Computed values

crystal & symmetry & system & functional & remark & result \\
\hline
AlOs & Pm-3m, #221 & nitrogen interstitial migration, N surrounded by 3 Al and 2 Os at the rate-determining saddle point for three-dimensional diffusion & DFT-r2SCAN & - & shortest N-Al distance 1.79 Å; shortest N-Os distance 1.90 Å; distance of N from the nearest ideal Al site 1.48 Å; length of N's hop 2.12 Å \\
pristine monoclinic HfO$_{2}$(-111) & - & Cl atom (in Cl3Hf; bonded to Hf) of the adsorbed product of the step HfCl4 → HfCl3* + Cl*, coverage = 0.76/nm2 & PBEsol ΔSCF on r2SCAN+rVV10 geometries & its lab check passed, but had no case like this; the product may have lower forms & core-level Cl 2p3/2 binding energy (from the vacuum level of the adsorbate-free surface, calibrated to one measured line) 204.37 eV \\
the reaction cyclo[CH(SiH)CHCHCHCH]* → (Cp)* + SiH* on Si-terminated ZrSi2(021) (axes c < a < b) & - & - & RPBE//rev-vdW-DF2 & - & activation barrier from the adsorbed reactant 0.24 eV \\
clean Si(001)-(2×1) surface & - & reaction NH3(g) → NH2* + H* (dissociative adsorption) at facing atoms of two dimer rows (bare Si and bare Si), 2.36 nm² supercell & transition-state theory on r2SCAN+rVV10 & this method missed its lab check on barriers; the path was followed in a higher electronic state & log10 of the rate constant of crossing the barrier in s⁻¹ (from the adsorbed state, 1000 °C) 8.4 \\
β-Si3N4 & P63/m & Mg on Si's site next to a vacancy of N, charge -1, Cs symmetry, local vibrational mode: the highest of 2, mostly of atoms other than the defect's Mg & HSE06 at r2SCAN's lattice & - & harmonic wavenumber 1203 cm-1 \\
a-AlF$_{3}$ & - & reaction Al(hfac)2* + F* + Hhfac(g) → Al(hfac)3* + HF(g) at a top Al atom (originally bonded to 5 F), 1.39 nm² surface cell & r2SCAN+rVV10 & not checked against measurements; a state may be metastable; crowded by its periodic images; one site of one small amorphous model & reaction energy of the ligand's uptake 0.60 eV \\
the gas-phase reaction SiMe3(OAc) → SiMe3 + OAc & - & - & ωB97M(2)//PBE0-D3(BJ) & not checked against measurements & bond dissociation enthalpy at 298 K 517.7 kJ/mol \\
complexation of aqueous [WO(OH)3(H2O)2] by HF to form [WOF(OH)2(H2O)2] with loss of H2O & - & - & PBE0-D3(BJ)/SMD//B3LYP-D4 with no outer waters & not checked against measurements, and ωB97M-V/SMD's mean absolute error on binding constants is 8.1 log units & log10 of the equilibrium constant at 25 °C 7.5 \\
Σ37 (610)[001] symmetric tilt grain boundary in bcc Mo & - & - & DFT-r2SCAN & this method missed its lab check & grain boundary energy 1.894 J/m²; excess volume per area 0.20 Å \\
methylated amorphous SiO$_{2}$ with 2.8 Si-CH$_{3}$/nm² and 1.4 OH/nm² (model of SiOCH) & - & reaction O-H* + SiPh(OMe)3 → O-SiPh(OMe)2* + MeOH (SiPh(OMe)3 = trimethoxy(phenyl)silane), surface cell area 1.45 nm², p = 10 Pa & transition-state theory on r2SCAN+rVV10 & this method missed its lab check on sticking probabilities; one patch of a glass that a learned potential made; the slab may have a lower form & Arrhenius activation energy of the reaction from the adsorbed state (250 °C) 1.22 eV; log10 of the prefactor of the reaction from the adsorbed state in s⁻¹ (250 °C) 11.3; log10 of the rate constant of the reaction from the adsorbed state in s⁻¹ (250 °C) -0.4; log10 of the reverse rate constant in s⁻¹ (250 °C) -0.6; log10 of the reaction probability per collision (250 °C) -10.3 \\
m-Hf$_{0.5}$Zr$_{0.5}$O$_{2}$ (111) slab in vacuum (P21/c, 5 cation layers) & - & layer-by-layer Hf/Zr alternation, 4 O per surface exchanged for F (2 F per O) in a 49 Å² cell & one-shot HSE06 on r2SCAN+rVV10 orbitals and geometries & not checked against measurements & surface energy (mean of both faces, relative to the crystal and free HF and H2O at 0 K) -0.7 J/m2; energy relative to the bulk monoclinic (P21/c) phase and free HF and H2O at 0 K -217.6 meV per cation; energy change from the bare film (per O replaced by 2 F, taking up HF and giving off H2O, negative if favorable) -1.533 eV; change in ionisation energy from the bare film (from the bulk band edge, mean of both faces) 2.49 eV \\
adsorbate-free Ir(111) & - & surface Ir atom (bonded to 9 Ir, and to N of the adsorbate; 0.1 Å above the adsorbate-free surface's top heavy atom; one of 2 alike) beside reacted SiH(NMe2)3 (split into C6H18N3Si (on Ir) and H (on Ir)), coverage = 0.98/nm2 & RPBE ΔSCF on r2SCAN+rVV10 geometries & its lab check passed, but had no case like this; other products may be lower & core-level Ir 4f7/2 binding energy (from the Fermi level, calibrated to one measured line) 60.67 eV; core-level Ir 4f7/2 binding-energy shift (relative to the substrate's own line) -0.14 eV \\
amorphous Al2O3 with 7.2 OH per nm² & - & reaction O-H* + MoO2Cl2 → O-MoO2Cl* + HCl at a full inhibitor layer of 1,2-ethanedithiol (bound by ethanedithiol + OH* → C2H5S2* + H2O; 2.7 per nm²), 1.11 nm² cell, gas at 10 Pa & transition-state theory on optB88-vdW//r2SCAN+rVV10 & not checked against measurements; one patch of a glass that a learned potential made; the slab has a lower form; with estimated vibrations & log10 of the net rate per site in s⁻¹, ignoring competing reactions (250 °C) -5.7; log10 of the net rate per site in s⁻¹, ignoring competing reactions (400 °C) -4.8; log10 of the net rate per site in s⁻¹, ignoring competing reactions (550 °C) -4.2 \\
cleavage of the Zn–O bond of the Zn(OH)(H$_{2}$O)$_{2}$–OZn(OH)(H$_{2}$O)$_{2}$ cluster by HBr in aqueous solution (model of In, Ga, Zn or Sn oxide, e.g. IGZO or ITO) & - & via initial addition of the incoming ligand to the metal, 1 M etchant as a preformed complex, 3 added explicit waters & r2SCAN-D4/SMD//B3LYP-D4 & this method missed its lab check; includes the metal's uptake of water; the metal may hold too few waters; forms with a further bridge, which can be much lower, were left out & Gibbs energy of the reactant complex relative to the separated reactants (25 °C) -60.4 kJ/mol; Gibbs energy of the first transition state relative to the separated reactants (Zn-Br forms and Zn-O breaks, 25 °C) -42.7 kJ/mol; Gibbs energy of the intermediate relative to the separated reactants (with the bond whole and a new group other than water on the metal, 25 °C) -86.9 kJ/mol; Gibbs energy of the second transition state relative to the separated reactants (Zn-O forms and Zn-O breaks, 25 °C) -50.8 kJ/mol; Gibbs energy of the product complex relative to the separated reactants (25 °C) -76.5 kJ/mol \\
Au & Fm-3m & free-standing 1.33 nm diameter [110] nanowire, 23 atoms per repeat, 300 K, current along the wire & DFT-r2SCAN & not checked against measurements & ballistic conductance 16.9 G₀; ballistic conductance per cross-sectional area 0.944 ×10¹⁵ S/m²; ratio to the bulk's ballistic conductance per area 1.05; ratio to the bulk's conductivity (at the same constant relaxation time) 1.02 \\
gaseous InCl(OH2) & - & name: aquachloroindium & ωB97M-V//ωB97X-D3(BJ) & - & In 5p share of the extra electron's orbital in the fragmented anion 92 %; root-mean-square radius of the extra electron's orbital in the fragmented anion 2.6 Å \\
O vacancy in the vicinity of the a-InGa$_{3}$Zn$_{2}$O$_{8}$/a-HfO$_{2}$ interface & - & distance from interface 2 into the amorphous InGa$_{3}$Zn$_{2}$O$_{8}$: 0.7 Å & TASK & one site in one model; one charge is only metastable; the glass itself may hold the carrier; a lower structure may be missing; the same calculation in HSE06 missed its lab check & transition level above valence band of amorphous InGa3Zn2O8 (+2/+1) 3.66 eV; transition level above valence band of amorphous InGa3Zn2O8 (+2/0) 2.87 eV \\
Al$_{0.67}$Sc$_{0.33}$N, layered hexagonal, buckling suppressed by constraint, Y dopant on 16.7% of cation sites & - & unstressed, disorder represented by a single Al$_{24}$Sc$_{16}$Y$_{8}$N$_{48}$ quasirandom cell & DFT-PBEsol & not checked against measurements & energy relative to the wurtzite phase 58.1 meV per formula unit \\
amorphous mixed oxide of indium, gallium and zinc in the atomic proportions 1:3:2 & - & O atom (bonded to 1 Ga and 2 Zn; 3.77 Å from the defect) at an O vacancy holding two H (charge +2; as one H on metal and a hydroxyl; the missing O was bonded to 2 Ga and 1 Zn; nearest metals Ga at 1.9 Å, Ga at 2.0 Å, Zn at 2.9 Å, Ga at 3.3 Å and Ga at 3.3 Å) & DFT-r2SCAN & not checked against measurements; a learned potential made the glass; without the cell's charged background, about 0.2 eV higher per unit of positive charge; with the core hole its sign may differ & initial-state O 1s binding-energy shift (relative to its element's mean in the defect-free film) -0.29 eV; initial-state O 1s binding-energy shift (relative to the same atom without the defect) -0.06 eV \\
gaseous Rh(C2H4)2 & - & name: bis(ethylene)rhodium & r2SCAN-D4//ωB97X-D3(BJ) & not checked against measurements; a ground state's spin is unsure & adiabatic ionization energy 6.79 eV \\
gaseous ZnEt2(thf) & - & name: diethyl(tetrahydrofuran)zinc & ωB97X-D3(BJ) & - & zero-point energy 6.781 eV \\
gaseous ZrCl3(NCO) & - & name: trichloro(isocyanato)zirconium & ωB97M-V//ωB97X-D3(BJ) & - & Zr 4d share of the extra electron's orbital in the relaxed anion 70 %; Cl 3p share of the extra electron's orbital in the relaxed anion 10 %; Zr 5s share of the extra electron's orbital in the relaxed anion 8 %; share of the extra electron's orbital in the relaxed anion that lies outside the free atoms' occupied shells 7 %; root-mean-square radius of the extra electron's orbital in the relaxed anion 1.7 Å \\
O in place of one Cu atom 3.7 Å below the Cu(110) surface & - & O relaxes off the site & RPBE on rescaled rev-vdW-DF2 geometries & the same calculation in rev-vdW-DF2 missed its lab check on pure metals & substitution energy (O taken from gaseous H2O minus H2, Cu returned to solid Cu) 2.88 eV \\
vapor-phase conversion of BF3 and AlCl3 into BClF2 and AlCl2F by exchange of ligands & - & - & ωB97X-D3(BJ) & - & B-F distance (reacting bond in the first reactant) 1.32 Å; B-F Mayer bond order (reacting bond in the first reactant) 1.25; Hirshfeld charge on the B in the first reactant 0.43 e; Al-Cl distance (reacting bond in the second reactant) 2.07 Å; Al-Cl Mayer bond order (reacting bond in the second reactant) 1.27; Hirshfeld charge on the Al in the second reactant 0.54 e \\
gas-phase ion-pair formation e⁻ + Al(OMe) → Al⁺ + OCH3⁻ + e⁻ & - & - & ωB97M-V//ωB97X-D3(BJ) & not checked against measurements & thermochemical threshold energy at 0 K 9.27 eV \\
gaseous CoI & - & - & r2SCAN-D4//PBE0-D3(BJ) & spin-orbit coupling is treated only roughly & energy of the broken-symmetry singlet relative to the triplet 90.8 kJ/mol \\
single gas-phase pair of neutral Cd and W atoms & - & for the lowest-energy unrestricted determinant found & scalar-relativistic PBE0 & unlike r2SCAN's & net number of unpaired spins (1.1 Å apart) 2 \\
HfO2/SiO2 on Si(001) & - & Si atom (bonded to 1 O at 1.67 Å, 1 C at 1.86 Å and 2 Si at 2.31 to 2.33 Å; bonded to the added C; 0.7 Å into the Si from the Si/SiO2 interface at the channel's upper face) at a Si dangling bond (backed by two Si and one O) with added CH3 (charge 0; 0.2 Å into the amorphous SiO2 from the Si/SiO2 interface at the channel's upper face) in a stack & r2SCAN ΔSCF on HSE06 geometries & atoms' shifts narrowly missed their lab check; one small model of the interface; the frozen core made Si's shifts 12% too large in test molecules & core-level Si 2p binding-energy shift (relative to the same atom without the defect) -0.07 eV \\
rutile-phase TiO$_{2}$ & - & (100) film strained 25% of the way to the lattice of SnO2, space group Pnn2, the ideal rutile cell's axes, single domain at 0 K and fixed strain & DFT-PBEsol & the same calculation in r2SCAN+rVV10 missed its lab check; functionals disagree on how polar it is; the cell is polar, so this may be a frozen ferroelectric's response; undoped rutile TiO2 comes out much too soft & permittivity between fields of ±1 MV/cm (normal to the film) 172; polarization induced by 1 MV/cm (normal to the film) 15.11 μC/cm²; energy density stored at 1 MV/cm (normal to the film) 8.06 J/cm³ \\
solid Hf(C7H15N2O)4 (C7H15N2O has SMILES CCN(C)C([O-])=NC(C)C) & - & molecular crystal, sp. gr. P21/c, Z(primitive) = 4 & rev-vdW-DF2 & - & mean Hf-O bond length 2.198 Å; mean Hf-N bond length 2.277 Å; shortest intermolecular N-H contact 2.51 Å; shortest intermolecular H-H contact 2.11 Å; shortest intermolecular C-H contact 2.74 Å \\
electron-impact fragmentation of AlCl2(NH3) gas into the cation AlCl(NH3)⁺ and the atomic anion Cl⁻ & - & - & PBE0-D3(BJ)//ωB97X-D3(BJ) & not checked against measurements & thermochemical threshold energy at 0 K 7.41 eV \\
cubic BAs & - & point defect As$_\text{B}$, energetically preferred configuration in each charge state & DFT-HSE06 & not checked against measurements & transition level above the valence band top at a hydrostatic volume change of -1.5% (+1/0) 1.274 eV; transition level above the valence band top at a hydrostatic volume change of +1.5% (+1/0) 1.269 eV; transition level above the valence band top at -2% biaxial strain in the (001) plane (+1/0) 1.144 eV; transition level above the valence band top at +2% biaxial strain in the (001) plane (+1/0) 1.049 eV; transition level above the valence band top at -1% strain under uniaxial stress along [110] (+1/0) 1.191 eV; transition level above the valence band top at +1% strain under uniaxial stress along [110] (+1/0) 1.202 eV \\